We ran scalar-relativistic r²SCAN on a neutral B atom interacting with a neutral Pd atom in vacuum (spin treatment: unrestricted, state: lowest found) and found that its net number of unpaired spins (0.9 Å apart) is 1, its net number of unpaired spins (1 Å apart) is 1, its net number of unpaired spins (1.1 Å apart) is 1, its net number of unpaired spins (1.2 Å apart) is 1, its net number of unpaired spins (1.3 Å apart) is 1 and its net number of unpaired spins (1.4 Å apart) is 1.
We ran scalar-relativistic PBE0 on a neutral Mg atom interacting with a neutral Ba atom in vacuum (spin treatment: unrestricted, state: lowest found) (remark: unlike r2SCAN's) and found that its net number of unpaired spins (1 Å apart) is 2 and its net number of unpaired spins (3.25 Å apart) is 0.00.